the aqueous equilibrium [Cu(SO4)(H2O)2]⁻ ⇌ [Cu(SO4)(OH)]²⁻ + H2O + H⁺ (ligand, in any protonation state: sulfate) was studied in ωB97M-V/SMD//B3LYP-D4 with 12 explicit outer waters (remark: this method missed its lab check; the method's mean absolute error on like measurements is 1.6 log units), where its pK_a at 25 °C equals 9.7 and its standard reaction Gibbs energy at 25 °C equals 55.4 kJ mol⁻¹.
the gas-phase ion-pair formation e⁻ + BH(OiPr) → B(OiPr)⁺ + H⁻ + e⁻ was studied in B2GP-PLYP-D3(BJ)//ωB97X-D3(BJ) (remark: not checked against measurements), where its 0 K thermochemical limit for the reaction equals 10.28 eV.